Computed values

short-circuited TiN(111)/Pca2_1-Hf₀.₅Zr₀.₅O₂(001)/TiN(111) heterostructure with each electrode terminated by its Ti plane, 8 cation planes thick, ordered alloy, at +2% biaxial strain, rock-salt TiN strained to fit the film, abrupt single-domain model, polarization counted from cubic fluorite, planes counted from the interface that the polarization points away from; r2SCAN+rVV10 (remark: not checked against measurements); out-of-plane polar offset Δz(cation–anion) at cation plane 2 0.23 Å; out-of-plane polar offset Δz(cation–anion) at cation plane 3 0.24 Å; out-of-plane polar offset Δz(cation–anion) at cation plane 4 0.24 Å; out-of-plane polar offset Δz(cation–anion) at cation plane 5 0.24 Å; out-of-plane polar offset Δz(cation–anion) at cation plane 6 0.23 Å; out-of-plane polar offset Δz(cation–anion) at cation plane 7 0.22 Å
SnO₂ in its anatase form, unstressed I41/amd structure, a ≤ b in the ideal anatase setting; DFT (PBEsol); a-axis length 4.011 Å; cell length b 4.011 Å; c 10.246 Å; volume per f.u. 41.21 Å³
AlN(0001) with 0.75 ML NH₂ and 0.25 ML NH₃ together capping every top Al atom, C atom (in C2H3O2, which has no bond to the surface; bonded to 2 O and C) of reacted acetic acid (split into C2H3O2 (with no bond to the surface) and H (on N)), adsorption density 1.00 nm⁻²; HSE06 ΔSCF on r2SCAN+rVV10 geometries (remark: not checked against measurements; the slab has an unscreened polarization field; other products may be lower); ΔEB(C 1s) relative to C coordinated by 2 O and one C in AcOH gas -3.65 eV
sinoite (Si₂ON₂), Cl_O; HSE06 hybrid DFT (remark: the carriers may be the host's own; a further charge may be stable; this method missed its lab check); highest thermodynamically stable charge state 1 e
diamond cubic Si [Fd-3m], Sn on Si's site next to interstitial Fe, charge +1, spin 3/2, about C2v symmetry, nucleus: Si with 4 Si at 2.34 to 2.36 Å, 4.55 Å from the atom with the most spin, mean of 4 alike; PBEsol on HSE06 geometries; Voronoi spin population of the atom 0.013 electrons
alpha-GaN, Fᵢ–Hᵢ pair, charge +1, spin 1/2, about C1 symmetry, nucleus: Ga with 4 N at 1.92 to 1.95 Å, 4.38 Å from the atom with the most spin; HSE06 hybrid DFT (remark: a lower, rearranged state exists; the isotropic part lacks core polarization); gallium-69 hyperfine parameter along the principal axis of weakest coupling 4.53 MHz; ⁶⁹Ga principal hyperfine coupling constant (second largest in magnitude) 4.66 MHz; ⁶⁹Ga A-tensor eigenvalue of largest magnitude 11.3 MHz
underdense amorphous InGaZnO₄ of density 5.53 g/cm³, O atom (bonded to 1 In, 1 Ga and 1 Zn; to 1 In, 1 Ga and 2 Zn without the defect; 2.74 Å from the defect) at an O vacancy holding one H (charge +1; as H on metal; the missing O was bonded to 3 In and 1 Zn; nearest metals In at 1.8 Å, In at 2.5 Å, In at 2.8 Å, In at 2.9 Å and Zn at 3.0 Å); LAK on r2SCAN geometries (remark: such values missed their lab check; a learned potential made the glass; the sign means little, as η is near 1); ¹⁷O NMR quadrupolar coupling parameter C_Q 4.10 MHz
amorphous SiO₂ with 4.1 OH per 100 Å² of surface, reaction O-H* + CoCp2 → O-Co(C5H5)* + CpH (CoCp2 = bis(cyclopentadienyl)cobalt), 10 Pa gas pressure, 1.45 nm² cell; transition-state theory on HSE06-D3(BJ)//r2SCAN+rVV10 (remark: r2SCAN+rVV10 missed its lab check on sticking probabilities; a spin crossing wasn't calculated; its electronic state is in doubt; one patch of a glass that a learned potential made; other bonds change too; the slab has a lower form); log10 of the net rate per site in s⁻¹ at 150 °C, ignoring competing reactions -2.4; log10 of the net rate per site in s⁻¹ at 250 °C, ignoring competing reactions -2.1; log10 of the net rate per site in s⁻¹ at 350 °C, ignoring competing reactions -1.9; log10 of the net rate per site in s⁻¹ at 450 °C, ignoring competing reactions -1.8
o-ZrO₂:Ce (Pca2₁, 6.25% of cations) with the dopants filling successive neighbouring cation planes stacked along [010], fully relaxed Zr₃₀Ce₂O₆₄ supercell; HSE06 hybrid DFT (remark: not checked against measurements); mean optical dielectric constant 4.75
atomic Cl adlayer on Ni(111), supercell area of 0.85 nm²; RPBE//rev-vdW-DF2 (remark: not checked against measurements); E_f per adsorbate at 9.4 nm⁻² (average, referenced to Cl₂(g)) -1.27 eV; E_f per adsorbate at 10.6 nm⁻² (average, referenced to Cl₂(g)) -1.09 eV; E_f per adsorbate at 13.0 nm⁻² (average, referenced to Cl₂(g)) -0.50 eV
non-crystalline In–Ga–Zn oxide with [In]:[Ga]:[Zn] = 2:2:1, O atom (bonded to 1 In and 2 Ga; 3.50 Å from the defect) at interstitial H (charge -1; as a hydroxyl; nearest metals Zn at 2.4 Å, Zn at 2.5 Å, In at 2.8 Å, In at 2.9 Å and In at 2.9 Å); r2SCAN meta-GGA (remark: such values missed their lab check; a learned potential made the glass; metals trap two of the electrons, and in HSE06 such forms are almost never as stable as charge +1; includes a lasting rearrangement of the glass); ¹⁷O NMR quadrupolar coupling parameter C_Q 4.65 MHz; η (EFG) 0.45
elementary step CHCHCCHO* + * → CHCHCCO* + H* on Ir(111); harmonic transition-state theory on RPBE//rev-vdW-DF2; log10 of the forward rate constant in s⁻¹ at 200 °C 9.8; log10 of the forward rate constant in s⁻¹ at 300 °C 10.5; log10 of the forward rate constant in s⁻¹ at 400 °C 11.1; log10(k_rev/s⁻¹) at 300 °C, per site at unit coverages 6.8